First-principles data

r2SCAN+U predicts that tetragonal Sr8Fe8O23 has a mean atoms-in-molecules (AIM) basin volume for Sr of 15.2 Å^3, a mean atoms-in-molecules (AIM) basin volume for Fe of 7.2 Å^3 and a mean atoms-in-molecules (AIM) basin volume for O of 12.2 Å^3.

r2SCAN+rVV10 gives monoclinic Na3 Pa1 Se6 Sr2 (C2/m) a ΔE(VB1–VB2) of 0.17 eV.

r²SCAN gives Ti5AgGa3 (P63/mcm) an incompressibility of 122 GPa.

r2SCAN+U gives CoMn2SiO4 (Cm) a magnitude of CQ(Mn) of 27.7 MHz, a highest-frequency Mn NQR line of 8.03 MHz, a principal EFG component Vzz at the Si site of -1.43 ×10²¹ V/m² and an asymmetry parameter of the electric field gradient at Si of 0.67.

r2SCAN+rVV10 predicts that tetragonal Ag1 Ba1 Te2 (P4/nmm) has a nearest-neighbour Ag–Te distance of 2.91 Å, a Te–Te nearest-neighbor distance of 3.33 Å and a nearest-neighbour Ba–Te distance of 3.47 Å.

r²SCAN predicts that monoclinic O7 Rb6 Si2 (P2_1/c) has a principal EFG component Vzz at the Si site of 3.89 ×10²¹ V/m² and an asymmetry parameter of the electric field gradient at Si of 0.05.

r²SCAN predicts that pyrochlore lanthanum dititanate has an incompressibility of 189 GPa.

r²SCAN gives BaYSi4 (Pbam) an unscreened free-carrier plasma energy ħω_p of 2.44 eV, a minimum principal-axis bare plasma energy ħω_p,min of 2.25 eV, a position of the lowest plasmon resonance of 13.08 eV, a plasmonic quality factor −ε1/ε2 at 633 nm of 0.30, a solar energy absorption of an opaque layer of 41 % and a luminous transmittance of a 10 nm thick film of 33 %.

r2SCAN+rVV10 shifted to the HSE06 gap predicts that trigonal Cl6 Li1 Rb1 Ti1 (P312) has a refractive index n (λ → ∞) of 1.80, a high-frequency dielectric constant of 3.25, a 589 nm refractive index of 1.87, a double refraction at long wavelengths of 0.014, an optical anisotropy Δn (589 nm) of 0.023 and an Abbe number Vd of 14.

r2SCAN+rVV10 predicts that cubic Am1 Cl6 Fr2 Na1 (Fm-3m) has an enthalpy of formation of -2.36 eV atom⁻¹.

r²SCAN gives monoclinic Gd2 O5 Ti1 (P2_1/c) a mh* (3° from c) of 4.2 m₀, a hole effective mass at 3° from the normal to the bc plane of 7.9 m₀ and a hole mass along the b-axis of 9.5 m₀.

r²SCAN gives cubic Mn1 Mo1 Ti1 W1 (F-43m) a N_3d(EF) of Ti in states/(eV·Ti atom) of 0.48, a N_5d(EF) of W in states/(eV·W atom) of 0.23, a N_4d(EF) of Mo in states/(eV·Mo atom) of 0.34 and a N_3d(EF) of Mn in states/(eV·Mn atom) of 0.69.

r2SCAN+U+rVV10 predicts that orthorhombic Br3 Mn1 Na1 (Ama2) has an electron effective mass along the a axis of 0.52 m₀, an electron effective mass along [001] of 0.67 m₀ and a me* along b of 0.75 m₀.

r²SCAN predicts that Sr2PtCuGa4 (Amm2) has a G-modulus of 30.1 GPa, an E of 77.4 GPa, a Poisson's ratio σ of 0.29, a mass density of 6.96 g/cm^3, a bulk modulus of 58.2 GPa and a universal anisotropy index (5G_V/GR + KV/KR − 6) of 0.81.

r2SCAN+rVV10 shifted to the HSE06 gap gives trigonal Br1 H2 I3 U2 (P3m1) a refractive index n (λ → ∞) of 2.31, a high-frequency dielectric constant of 5.36, a 589 nm refractive index of 2.63, a double refraction at long wavelengths of 0.161, an optical anisotropy Δn (589 nm) of 0.620 and a direct absorption onset at α = 1 μm⁻¹ of 1.98 eV.

r²SCAN gives orthorhombic Ge1 Sc2 Zn3 (Fmmm) a N_3d(EF) of Sc in states/(eV·Sc atom) of 1.00, a N_3d(EF) of Zn in states/(eV·Zn atom) of 0.013, a N_4s(EF) of Ge in states/(eV·Ge atom) of 0.006 and a N_4p(EF) of Ge in states/(eV·Ge atom) of 0.11.

r²SCAN predicts that tetragonal gadolinium oxyfluoride (P4/nmm) has a magnetic moment of 0.00 Bohr magnetons per atom.

r2SCAN+rVV10 predicts that monoclinic Ce4 N2 Se1 Te2 (C2/m) has a net magnetization of 0.20 T and a spin polarization at EF of 80 %.

r²SCAN predicts that rhombohedral Ag3 Al6 Zn2 (R-3m) has an atomic volume of 16.0 Å^3/atom.

r2SCAN+U+rVV10 gives C4H20Cl4CoN2O4 (P-1) an elastic tensor component C24 of 0.9 GPa, an elastic tensor component C25 of 0.8 GPa, an elastic tensor component C26 of 1.8 GPa, an elastic tensor component C34 of 1.7 GPa, an elastic tensor component C35 of 4.5 GPa and an elastic tensor component C36 of 0.8 GPa.

r2SCAN+rVV10 predicts that C14H12O3 (P-1) has a ΔE(VB1–VB2) of 0.14 eV.

r2SCAN+U predicts that VWF6 (R-3) has a principal EFG component Vzz at the F site of 10.2 ×10²¹ V/m² and an asymmetry parameter of the electric field gradient at F of 0.15.

r²SCAN gives hexagonal Au9 Ga13 Sr4 (P-6m2) an average net Bader charge per Sr atom of 1.43 e, an average net Bader charge per Au atom of -1.15 e and an average net Bader charge per Ga atom of 0.35 e.

r²SCAN gives cubic Co2 Mn1 (Fd-3m) a volume-normalized absorption cross section of a small nanosphere in water (400–700 nm) of 14 μm²/μm³ and a volume-normalized absorption cross section of a small nanosphere in water (700–1350 nm) of 5.3 μm²/μm³.